Calculated properties

[HSE06 hybrid DFT] rutile titanium dioxide, gallium–vacancy defect pair (Ga_Ti–V_O), charge 0, spin 1/2, about C1 symmetry, nucleus: O with 3 Ti at 1.84 to 2.02 Å, 2.02 Å from the atom with the most spin (remark: the defect's images may have set the spin's place): ¹⁷O A-tensor eigenvalue of smallest magnitude = 0.47 MHz, ¹⁷O principal hyperfine coupling constant (middle by magnitude) = 8.30 MHz, principal component of A(¹⁷O) with the largest absolute value = 10.7 MHz, core contribution to the ¹⁷O Fermi contact term = -1.29 MHz
[r2SCAN-D4/SMD//B3LYP-D4] the aqueous cleavage of the Si-N bond of Si(OH)F2-NHSiH3 (a cluster model of silicon nitride) by F⁻ with NH4⁺, 3 further explicit waters, etchant at 1 mol/L, its parts already together, associative path (remark: this method missed its lab check): ΔGRC relative to isolated reactants (T = 25 °C) = 8.5 kJ/mol, activation free energy from the separated reactants to the first transition state (Si–F bond formation) at 25 °C = 13.8 kJ/mol, Gibbs free energy of the first intermediate (adduct) relative to the separated reactants at 25 °C = -16.3 kJ/mol, relative Gibbs energy of TS2 (2 H transfers, 25 °C, separated reactants = 0) = 20.6 kJ/mol, relative Gibbs energy of the adduct INT2 (25 °C, separated reactants as zero) = 6.2 kJ/mol, relative Gibbs energy of intermediate 3 (adduct, 25 °C, separated reactants = 0) = 9.8 kJ/mol
[r2SCAN meta-GGA] Ag_i in CDO (SiCOH), CH3/Si = 2/3, net charge -1, mean of per-cell minimum-energy sites (remark: this method missed its lab check; the glass is a bond-switching model): distance between Ag and the closest atom = 1.65 angstrom
[r2SCAN+rVV10] Cl-terminated (-111) surface of monoclinic HfO2 with 9.2 Cl atoms per nm², reaction Hf(CF3COO)2* + 2 Cl* → Hf vacancy + HfCl2(CF3COO)2(g) at a top Hf atom (originally bonded to 4 O and 3 Cl), 1.31 nm² surface cell (remark: not checked against measurements; includes the strain of a crowded layer; may include a rearrangement of the surface): desorption energy (E_des) of the etch product = 2.92 eV
[ωB97M-V//r2SCAN+rVV10] bare monoclinic ZrO2(001), etch step SOCl2(g) → Cl (on 2 Zr) + SOCl (on 1 O and 2 Zr), with the surface's Zr-O parted (SOCl2 breaking its S-Cl bond), 1.07 nm² cell (remark: not checked against measurements; the surface is metastable, as it has a lower form): ΔE_ads before reaction (negative if bound) = -1.39 eV, energy of reaction, separated reactants to product = -3.59 eV
[DD-r2SCAN] ZnO (zinc oxide), sulfur–vacancy defect pair (S_O–V_O), M_tot = 0 μ_B at q = +2, M_tot = 1 μ_B at q = +1, metastable state at q = +1 (remark: one charge is never the lowest (negative U); such values missed their lab check): vertical optical ionization energy, electron to the conduction band, initial charge state +1 = 2.22 eV, photon energy of vertical emission on hole capture at charge +1, if radiative = 1.13 eV
[CCSD(T)//ωB97X-D3(BJ)] the gas-phase dissociative ionization e⁻ + IrCp(N2) → Ir(N2)⁺ + Cp + 2 e⁻ (remark: not checked against measurements; a large triples correction): Eth (thermochemical, 0 K) = 11.87 eV
[r2SCAN + Landauer transport] W-doped Σ9 (221)[1-10] symmetric tilt grain boundary in fcc Ir, Ir-site substitution, solute areal density 4.51 nm⁻² (remark: this method missed its lab check on pure metals' clean boundaries; may not be converged): additional specific resistance due to the solute = 0.256 fΩ m², AR = 0.891 fΩ m², mean probability of electron backscattering at the interface = 63.5 %, G/A (Landauer) = 0.7132 ×10¹⁵ S/m²
[r2SCAN molecular dynamics] AlN(0001) terminated by NH2 on 75 % and NH3 on 25 % of the top-layer Al atoms, one impact of a neutral 25 eV Ar atom, normal impact, aimed 0.1 Å from the top Al atom, perpendicular distances of the path 0.75 Å to H 0.6 Å above the top and 0.90 Å to H 0.5 Å above the top, slab temperature 0 K, at the largest force on the projectile (remark: the total energy wasn't well conserved; one trajectory, not a mean): projectile kinetic energy = 12.49 eV
[PBEsol ΔSCF on r2SCAN+rVV10 geometries] O-precovered Ru(0001) (0.25 ML, hcp sites, 2×2), C atom (in C12H9Co2O6; bonded to O and Co, and to Ru of the surface) of reacted dicobalt hexacarbonyl tert-butylacetylene (split into C12H9Co2O6 (on O and Ru) and H (on Ru)), surface coverage 0.57 nm⁻² (remark: not checked against measurements; other products may be lower): core-level C 1s binding-energy shift (relative to C bonded to O and Co in gaseous CCTBA, a mean over 6 such atoms, after adding the adsorbate-free surface's work function) = -2.26 eV
[PBEsol on HSE06 geometries] zinc-blende Si0.5Ge0.5, gallium–vacancy defect pair (Ga_Si–V_Si), an ordered alloy, charge 0, spin 1/2, about C1 symmetry, nucleus: Si with 4 Ge at 2.38 to 2.40 Å, 2.4 Å from the atom with the most spin (remark: the isotropic part lacks core polarization): isotropic hyperfine constant a(²⁹Si) = -8.01 MHz, ²⁹Si dipolar hyperfine coupling T (A∥ = a_iso + 2T) = -3.26 MHz
[r2SCAN+rVV10] Si(111) with each topmost Si atom capped by a single OH group, band of the Mo-Cl stretch of Cl bonded to Mo (mixed with the torsion of OH bonded to Si; skeletal bend at Mo bonded to Cl and three O; one mode per cell) at the reacting site after the step O-H* + MoO2Cl2 → O-MoO2Cl* + HCl, cell area 1.2 nm² (remark: not checked against measurements; an idealized termination; the product may have lower forms): IR intensity per cell from the dynamic dipole normal to the surface = 19 km/mol
[r2SCAN with semicore states] amorphous In-Zn oxide (In:Zn = 1:1), In atom (bonded to 5 O at 2.06 to 2.24 Å), defect-free, quenched sample 7 (remark: such values missed their lab check, which had only other elements; a learned potential made the glass): ¹¹⁵In C_Q = 264 MHz
[HSE06 hybrid DFT] Zr on Si's site near the interface of Hf0.5Zr0.5O2/SiO2 on Si(001), depth 2.5 Å in a-SiO2 from interface 4, the lower face of Si(001), with 4 O nearest neighbours (remark: one site in one model; shallow levels aren't counted): defect charge stable across the Si bandgap = 0.00 e
[TASK on r2SCAN+rVV10 geometries] Pca2_1 Hf0.5Zr0.5O2(001) ferroelectric capacitor with RuAl(110) top and bottom electrodes in short circuit, 8 cation planes thick, ordered alloy, CsCl-type RuAl strained to fit the film, abrupt single-domain model, polarization counted from cubic fluorite, with 1 O added for each outermost cation at its top interface, polarized away from the top interface (remark: not checked against measurements; an electrode reconstructed): out-of-plane E-field in the film (negative if depolarizing) = 0.1 MV/cm
[PBEsol on HSE06 geometries] MgO (Fm-3m), Re on Mg's site, charge +3, spin 1, about D4h symmetry, nucleus: Re with 6 O at 1.95 to 2.02 Å, part of the defect and with the most spin: Voronoi atomic spin population ρ = 1.345 electrons
[rev-vdW-DF2] elementary step cyclo[CCHCHCHCH]* → cyclo[CCCHCHCH]* + H* on D0₂₃-type ZrAl3(110) with Al termination: stretched C-H bond length in the TS geometry (bond breaking) = 1.59 angstrom, rigid-slab imaginary frequency at the first-order saddle point, given as a positive number = 1054 cm⁻¹, Bader charge on the adsorbate in the transition state (net) = -2.46 e, zero-point vibrational energy correction to the forward reaction barrier = -0.18 eV
[harmonic transition-state theory on optB88-vdW//rev-vdW-DF2] reaction NiCp2* → Ni(Cp)* + (Cp)* on Ni/Si-terminated NiSi(111) precovered with 3.9 I per nm², surface cell area 1.54 nm² (remark: the same calculation in rev-vdW-DF2 missed its lab check on clean surfaces' barriers; the layer rearranges into a higher form than its reference, and a lower one may exist; any barrier to entering the layer is left out; DFT didn't follow the whole path; may be too fast, as any rise to the separated fragments isn't counted): log10 of the unblocked reaction probability per gas-surface encounter at 300 °C (no blocking by the layer) = -3.6
[HSE06 on r2SCAN geometries] amorphous In-Zn oxide (In:Zn = 1:5), O atom (bonded to 1 In and 3 Zn; 3.12 Å from the defect) at an O vacancy holding one H (charge +1; as H on metal; the missing O was bonded to 2 In and 2 Zn; nearest metals Zn at 2.0 Å, Zn at 2.0 Å, In at 2.2 Å, In at 2.9 Å and Zn at 3.2 Å) (remark: such values missed their lab check; a learned potential made the glass): C_Q(¹⁷O) = 2.00 MHz
[r2SCAN meta-GGA] substitutional fluorine impurity (F_O) in low-density (4.75 g cm⁻³) amorphous InGaZnO4 (remark: a learned potential made the glass; not checked against measurements): standard deviation over sites of the Fermi level, counted upwards from the conduction band minimum, at which the ion takes two electrons and parts into a neutral O vacancy and a distant ion (charge +1) = 0.22 eV
[transition-state theory on r2SCAN+rVV10] borosilicate glass with four B to 15 Si (modelled as Si30B8O72), one H2O molecule (remark: not checked against measurements; the glass is a bond-switching model; uncertain by an order of magnitude or more; a real film may be far more permeable; in some cells what the saddle joins is unconfirmed, or the barrier is only a lower bound for its path, or a lower path may be missing): 5-cell median of log₁₀ permeability at 200 °C in the dilute limit, with permeability in mol·m/(m²·s·Pa) = -18.4, 5-cell median of log₁₀ permeability at 400 °C in the dilute limit, with permeability in mol·m/(m²·s·Pa) = -17.7, 5-cell median of log₁₀ permeability at 900 °C in the dilute limit, with permeability in mol·m/(m²·s·Pa) = -16.8
[HISS] N on O's site with added H near the interface of amorphous Al2O3 on bixbyite In2O3(001), 2.5 Å into the bixbyite In2O3 from interface 1 (remark: one site in one model; includes a wider rearrangement of the stack; an unsure charge correction; the passivant doesn't stay bonded at the defect; its depth differs with its charge; not checked against measurements): H binding energy at fixed charge state q = +5 (free-atom reference, positive = bound) = 4.64 eV, H binding energy at fixed charge state q = +4 (free-atom reference, positive = bound) = 3.18 eV, E_bind referenced to a free H atom (Fermi energy at the VBM of bixbyite-phase In2O3, positive if favorable) = 6.33 eV, H binding energy Eb (free-atom reference, positive if bound, EF at bixbyite In2O3 midgap) = 4.14 eV
[r2SCAN meta-GGA] diffusion of the interstitial O along the coincidence interface of RuAl(110) with Ti(0001), matched at 10:18 surface cells, rotated by 5.3°, Ti strained by -2.2% and -4.2% (remark: this method missed its lab check; an idealized interface; the defect probably lies lower away from the interface): [001] migration barrier = 1.24 eV, [1-10] migration barrier = 1.24 eV, lowest activation energy for migration along the boundary minus that in the bulk = -0.35 eV, migration barrier in the easiest direction minus the bulk's, plus the segregation energy = -3.26 eV
[r2SCAN molecular dynamics] GaN(0001) carrying 3 Cl per 4 outermost Ga, one impact of a neutral 50 eV Ar atom, impact along the surface normal, b = 1.65 Å relative to Cl 1.8 Å above the top and b = 1.91 Å relative to Cl 1.8 Å above the top, slab at 0 K, depths from the host's highest atom, sign negative above it (remark: the total energy wasn't well conserved; one trajectory, not a mean): total kinetic energy of the slab atoms after 29.9 fs = 18.05 eV, total kinetic energy of the slab atoms after 56.2 fs = 24.99 eV, total kinetic energy of the slab atoms after 101.9 fs = 15.64 eV, total kinetic energy of the slab atoms after 166.7 fs = 17.51 eV, total kinetic energy of the slab atoms after 206 fs = 23.57 eV, total kinetic energy of the slab atoms after 247.5 fs = 17.85 eV